Simulation summary

We ran PET-OMat-S (machine-learned potential) on a neutral Au vacancy defect in Sn₃In₅Au₄ (Fmm2, No. 42) (24-atom supercell, elemental reference states) and found that its formation energy is 1.03 eV.

When a neutral Sr interstitial in Pd₅PtSr₄P₆ (Immm, No. 71) (32-atom supercell, elemental reference states) is calculated with optB88-vdW (remark: doubtful: it includes the strain energy of another functional's geometry), the formation energy is 3.40 eV.

When a neutral Cd vacancy defect in ZnHgCd₂S₄ (Pmm2, No. 25) (32-atom supercell, elemental reference states) is calculated with PET-OMAD-S (machine-learned potential), the formation energy is 3.76 eV.

When a neutral Zr vacancy in Zr2RuGe2 (P4/mbm) (30-atom cell, from the pure elements) is calculated with PET-MAD-S 1.6 (machine-learned potential), the formation energy is 2.64 eV.

When a neutral As vacancy defect (next to 6 Ir and 3 Zr) in IrZrAs (P31m, No. 157) (27-atom supercell, elemental reference states) is calculated with r2SCAN meta-GGA, the formation energy is -0.25 eV.

We ran DFT (PBEsol) on a neutral Co vacancy in MgCoB (P4/nmm) (24-atom cell, from the pure elements) and found that its formation energy is 2.88 eV.

When a neutral Co vacancy defect (site 2 of 6) in Co₈MoNb₃ (Cm, No. 8) (36-atom supercell, elemental reference states) is calculated with DFT-LDA (remark: doubtful: it includes the strain energy of another functional's geometry), the formation energy is 2.40 eV.

When a neutral Ni-on-Ge antisite in Ni₃Mn₂Ge (R-3m, No. 166) (24-atom supercell, elemental reference states) is calculated with r2SCAN+rVV10 (remark: doubtful: it includes the strain energy of another functional's geometry), the formation energy is 1.12 eV.

We ran LAK on a neutral Pd vacancy defect (11-fold site) in Pd₆SrSb₄ (P-6m2, No. 187) (33-atom supercell, elemental reference states) (remark: doubtful: it includes the strain energy of another functional's geometry) and found that its formation energy is 0.66 eV.

When a neutral H interstitial in MgZnO2 (Pmc21) (32-atom cell, from the pure elements) is calculated with HSE06 hybrid DFT (remark: doubtful: it includes the strain energy of another functional's geometry), the formation energy is 2.19 eV.

We ran r2SCAN+D3(BJ) on a neutral Pt vacancy (site 2 of 2) in Ti2Pt2S3Se5 (Pm) (24-atom cell, from the pure elements) and found that its formation energy is 4.01 eV.

We ran DFT-LDA on a neutral Sn vacancy defect in Sn₂HfSiO₈ (Immm, No. 71) (24-atom supercell, elemental reference states) (remark: doubtful: it includes the strain energy of another functional's geometry) and found that its formation energy is 11.72 eV.

When a neutral Hg-on-P antisite in HgCs₄P₂ (R-3m, No. 166) (28-atom supercell, elemental reference states) is calculated with PET-OMat-S (machine-learned potential), the formation energy is 1.16 eV.

When a neutral Al-on-As antisite in AlIn₃P₂As₂ (C2, No. 5) (32-atom supercell, elemental reference states) is calculated with r2SCAN+D3(BJ)-ATM (remark: doubtful), the formation energy is 3.06 eV.

When a neutral Zn vacancy defect (site 4 of 4) in Zn₇Se₆Te (Imm2, No. 44) (28-atom supercell, elemental reference states) is calculated with PET-OMat-S+D3(BJ) (machine-learned potential), the formation energy is 3.01 eV.

When a neutral Sn-on-Ti antisite in WTi2SnS8 (C2/m) (36-atom cell, from the pure elements) is calculated with MS0 (remark: doubtful: it includes the strain energy of another functional's geometry), the formation energy is 3.27 eV.

When a neutral Ni interstitial in Bi₂NiTi₆ (P31m, No. 157) (27-atom supercell, elemental reference states) is calculated with DFT (PBEsol), the formation energy is 0.13 eV.

When a neutral O vacancy defect in GeO₂ (I-42d, No. 122) (24-atom host supercell, Ge-rich regime) is calculated with PET-OMat-S (machine-learned potential), the formation energy is 0.55 eV.

We ran PET-OMat-S (machine-learned potential) on a neutral Ge-on-P antisite in NaGeP (P63mc) (24-atom cell, from the pure elements) and found that its formation energy is 1.06 eV.

We ran PET-OMat-S+D3(BJ) (machine-learned potential) on a neutral Ga-on-Br antisite (site 1 of 2) in AgGaBr2I2 (P1) (30-atom cell, from the pure elements) and found that its formation energy is 2.62 eV.

When a neutral Te vacancy defect (site 3 of 6) in Mo₃WS₂Te₆ (Cm, No. 8) (24-atom supercell, elemental reference states) is calculated with rVV10, the formation energy is 2.72 eV.

We ran r2SCAN meta-GGA on a neutral Sc vacancy in Sc3Cu4Sn2 (P31m) (27-atom cell, from the pure elements) and found that its formation energy is 2.56 eV.

We ran PET-OMat-S (machine-learned potential) on a neutral Ni vacancy in ScRuNiSi2 (I-4m2) (25-atom cell, from the pure elements) and found that its formation energy is 2.31 eV.

When a neutral In vacancy defect (site 3 of 6) in In₃PAs₂ (P3m1, No. 156) (48-atom supercell, elemental reference states) is calculated with SCAN+rVV10 (remark: doubtful: it includes the strain energy of another functional's geometry), the formation energy is 3.59 eV.